Calculated properties

We ran binary-encounter-Bethe (BEB) theory on G0W0 levels//ωB97X-D3(BJ) on gaseous HfF(NH2) (name: amidofluorohafnium) (remark: not checked against measurements; the spin-orbit correction may lower a closed shell slightly too much) and found that its total electron-impact ionization cross section at the peak is 9.43 Å² and its E(σ_max) for electron-impact ionization is 69 eV.

We ran binary-encounter-Bethe (BEB) theory on Hartree-Fock orbitals with an ωB97M-V threshold on gaseous InMe3(C2H4) (name: (ethylene)trimethylindium) (remark: this method missed its lab check) and found that its total electron-impact ionization cross section at the peak is 18.8 Å².

We ran binary-encounter-Bethe (BEB) theory on Hartree-Fock orbitals with an ωB97M-V threshold on gaseous Si5H12 (name: neopentasilane) (remark: this method missed its lab check) and found that its total electron-impact ionization cross section at the peak is 21.4 Å².

When gaseous PCl2 (name: phosphorus dichloride) is calculated with binary-encounter-Bethe (BEB) theory on Hartree-Fock orbitals with an ωB97M-V threshold (remark: this method missed its lab check), the total electron-impact ionization cross section at the peak is 9.44 Å².

When gaseous SnH2(CO) (name: carbonyldihydridotin) is calculated with binary-encounter-Bethe (BEB) theory on Hartree-Fock orbitals with an ωB97M-V threshold (remark: this method missed its lab check), the total electron-impact ionization cross section at the peak is 7.85 Å².

We ran binary-encounter-Bethe (BEB) theory on G0W0 levels//ωB97X-D3(BJ) on gaseous CuF(dmap) (name: (1-dimethylamino-2-propoxo)fluorocopper) (remark: not checked against measurements) and found that its total electron-impact ionization cross section at the peak is 21.2 Å² and its E(σ_max) for electron-impact ionization is 94 eV.

We ran binary-encounter-Bethe (BEB) theory on Hartree-Fock orbitals with an ωB97M-V threshold on gaseous InMe2(NH3) (name: amminedimethylindium) (remark: this method missed its lab check) and found that its total electron-impact ionization cross section at the peak is 14.1 Å².

We ran binary-encounter-Bethe (BEB) theory on G0W0 levels//ωB97X-D3(BJ) on gaseous Ru(CO)4(SMe2) (name: tetracarbonyl(dimethyl sulfide)ruthenium) (remark: not checked against measurements) and found that its total electron-impact ionization cross section at the peak is 28.3 Å² and its E(σ_max) for electron-impact ionization is 81 eV.

When gaseous SOBr (name: bromooxosulfur) is calculated with binary-encounter-Bethe (BEB) theory on Hartree-Fock orbitals with an ωB97M-V threshold (remark: this method missed its lab check), the total electron-impact ionization cross section at the peak is 7.87 Å².

When gaseous AlMe(OSiH3) (name: methyl(siloxo)aluminium) is calculated with binary-encounter-Bethe (BEB) theory on G0W0 levels//ωB97X-D3(BJ) (remark: this method missed its lab check), the total electron-impact ionization cross section at the peak is 12.4 Å².

When gaseous Ru(OH)2 (name: dihydroxoruthenium) is calculated with binary-encounter-Bethe (BEB) theory on G0W0 levels//ωB97X-D3(BJ) (remark: not checked against measurements), the total electron-impact ionization cross section at the peak is 10.4 Å² and the E(σ_max) for electron-impact ionization is 84 eV.

When gaseous Sn(O)Me2 (name: dimethyloxotin) is calculated with binary-encounter-Bethe (BEB) theory on G0W0 levels//ωB97X-D3(BJ) (remark: this method missed its lab check), the total electron-impact ionization cross section at the peak is 12.5 Å².

When gaseous SiH3(iPr) (name: isopropylsilane) is calculated with binary-encounter-Bethe (BEB) theory on Hartree-Fock orbitals with an ωB97M-V threshold (remark: this method missed its lab check), the total electron-impact ionization cross section at the peak is 12.4 Å².

When gaseous InCl(NMe2)2 (name: chlorobis(dimethylamido)indium) is calculated with binary-encounter-Bethe (BEB) theory on Hartree-Fock orbitals with an ωB97M-V threshold (remark: this method missed its lab check), the total electron-impact ionization cross section at the peak is 22.1 Å².

When gaseous PtCl2(CO)2 (name: dicarbonyldichloroplatinum) is calculated with binary-encounter-Bethe (BEB) theory on G0W0 levels//ωB97X-D3(BJ) (remark: not checked against measurements), the total electron-impact ionization cross section at the peak is 18.6 Å² and the E(σ_max) for electron-impact ionization is 78 eV.

When gaseous Nb(SiMe3)Cl4 (name: tetrachloro(trimethylsilyl)niobium) is calculated with binary-encounter-Bethe (BEB) theory on Hartree-Fock orbitals with an ωB97M-V threshold (remark: not checked against measurements), the total electron-impact ionization cross section at the peak is 27.4 Å² and the E(σ_max) for electron-impact ionization is 72 eV.